We ran DFT-r2SCAN on In3Ga2AlN6 in P3m1 and found that its mean electron effective mass is 0.11 m_e.
We ran PBE+D3(BJ) on CdGeH<sub>2</sub>O<sub>4</sub> in Pm, monoclinic (-3% equibiaxial strain in (001)) and found that its mean electron effective mass is 0.28 m_e.
When a freestanding sheet of MoO<sub>6</sub>TeZn is calculated with DFT-PBEsol, the mean electron effective mass is 0.96 m_e.
When O<sub>5</sub>SnW in Cc, monoclinic is calculated with AM05 (remark: doubtful), the mean electron effective mass is 1.40 m_e.
When matlockite ClFPb is calculated with AM05, the mean electron effective mass is 0.42 m_e.
We ran WC on F<sub>6</sub>PtZn in R-3, rhombohedral (under uniaxial strain of +1% in the [11-20] direction, other dimensions fixed) (remark: doubtful) and found that its mean electron effective mass is 3.26 m_e.
We ran DFT-PBE on Cs<sub>2</sub>N<sub>2</sub>TeZn<sub>3</sub> in P6/mmm, hexagonal and found that its mean electron effective mass is 0.21 m_e.
We ran DFT-PBEsol on Cl<sub>6</sub>CuRb<sub>2</sub>Y in Fm-3m, cubic (remark: doubtful) and found that its mean electron effective mass is 2.29 m_e.
We ran r2SCAN+SOC on ordered Cd<sub>0.5</sub>Zn<sub>0.5</sub>Se in P3m1, trigonal (under 6 GPa pressure) and found that its mean electron effective mass is 0.12 m_e.
We ran DFT-PBEsol on GaO<sub>3</sub>Sc in R32, rhombohedral (constrained to the GaAlO<sub>3</sub> lattice) and found that its mean electron effective mass is 1.10 m_e.
When MgGeZn2O4 in Cm is calculated with DFT (LDA), the mean electron effective mass is 0.66 m_e.
When ordered Ga<sub>0.5</sub>Al<sub>0.5</sub>N in P3m1, trigonal (+1.5% equibiaxial strain in (0001)) is calculated with GLLB-SC, the mean electron effective mass is 0.26 m_e.
We ran vdW-DF-C09 on S in P3221 and found that its mean electron effective mass is 0.60 m_e.
When Ag<sub>2</sub>NbO<sub>6</sub>Ta in R-3, rhombohedral is calculated with DFT-PBE, the mean electron effective mass is 0.45 m_e.
We ran DFT-PBE on CsInO2 in P63/mmc and found that its mean electron effective mass is 0.30 m_e.
When HfO<sub>6</sub>Sr<sub>2</sub>Zr in Amm2, orthorhombic is calculated with DFT-PBE, the mean electron effective mass is 0.60 m_e.
When ScGaSi2O7 in C2 is calculated with mBJ, the mean electron effective mass is 2.32 m_e.
We ran DFT-PBEsol on Al<sub>3</sub>As<sub>3</sub>InP in Pm, monoclinic and found that its mean electron effective mass is 0.28 m_e.
We ran DFT-r2SCAN on HfZr3O8 in I-42m and found that its mean electron effective mass is 0.87 m_e.
We ran rev-vdW-DF2 on WMoSe2Te2 in P-6m2 (remark: doubtful) and found that its mean electron effective mass is 0.47 m_e.
When ordered GaP<sub>0.4</sub>As<sub>0.6</sub> in R3m, rhombohedral (-1.5% equibiaxial strain in (0001)) is calculated with DFT-PBE, the mean electron effective mass is 0.05 m_e.
When O<sub>2</sub>Si in P1, triclinic (+2% equibiaxial strain in (001)) is calculated with DFT (LDA), the mean electron effective mass is 1.85 m_e. In the lab, O2Si (amorphous) shows an electron mass of 0.5 m_e (film, tunnelling effective mass, thermally grown thin oxide, Fowler-Nordheim tunnelling).
We ran DFT-PBEsol on O<sub>5</sub>ReSc<sub>2</sub> in P4/n, tetragonal (constrained to the Y<sub>2</sub>ReO<sub>5</sub> lattice) (remark: doubtful) and found that its mean electron effective mass is 1.46 m_e.
We ran DFT-PBE on S<sub>3</sub>SnSr in Pnma, orthorhombic (+3% uniaxial strain parallel to [100]) and found that its mean electron effective mass is 0.53 m_e.
We ran vdW-DF-cx on Li7NbO6 in R3 (+2% biaxial strain in the (0001) plane) (remark: doubtful) and found that its mean electron effective mass is 2.65 m_e.
When Ge<sub>2</sub>Se<sub>3</sub>Sn<sub>2</sub>Te in Pm, monoclinic is calculated with TASK, the mean electron effective mass is 0.21 m_e.
When Ge<sub>2</sub>N<sub>4</sub>Zr in R3m, rhombohedral is calculated with GLLB-SC, the mean electron effective mass is 0.17 m_e.
We ran DFT (LDA) on hexagonal CdS (shear strain of +4.5% between the [11-20] and [0001] directions) and found that its mean electron effective mass is 0.11 m_e. Experiment gives unstrained CdS (P63mc) an electron mass of 0.2 m_e (0 K).
We ran revTPSS on AlB<sub>2</sub>N<sub>2</sub>P in P3m1, trigonal and found that its mean electron effective mass is 0.51 m_e.
When Na2HgO2 in I4/mmm (+1.6% biaxial strain in the (001) plane) is calculated with DFT (LDA), the mean electron effective mass is 0.61 m_e.
We ran optB86b-vdW on a freestanding sheet of ordered Hf<sub>0.5</sub>Zr<sub>0.5</sub>S<sub>2</sub> (constrained to the HfTiS<sub>4</sub> lattice) (remark: doubtful) and found that its mean electron effective mass is 0.36 m_e.
When CdSSeZn in Pm, monoclinic is calculated with GLLB-SC, the mean electron effective mass is 0.14 m_e.